{"compound": "W3Mo2", "space_group": "R-3m", "method": "optB86b-vdW", "density of states within about 0.2 eV of the Fermi energy [states/eV per atom]": 0.498}
{"compound": "Al2 Co1 Ru1", "space_group": "P4/mmm", "system": "2/2 SL", "method": "DFT (LDA)", "volume per atom [Å³/atom]": 12}
{"compound": "Ag3 Cl4 K1", "space_group": "Pm-3m", "method": "PET-OMAD-S (machine-learned potential)", "polycrystalline shear modulus in the Voigt-Reuss-Hill approximation [GPa]": 10.52, "E_VRH [GPa]": 29.14, "highest Γ-point phonon frequency of the simulation cell [cm-1]": 286.3, "Poisson's ratio (Voigt–Reuss–Hill average)": 0.386, "polycrystalline P-wave velocity [km s⁻¹]": 3.462, "transverse acoustic velocity v_T in polycrystalline form [km s⁻¹]": 1.493}
{"compound": "ordered In0.25Al0.75P0.5As0.5", "space_group": "P-4m2", "method": "DFT-r2SCAN", "ΔH_f [eV/atom]": -0.6}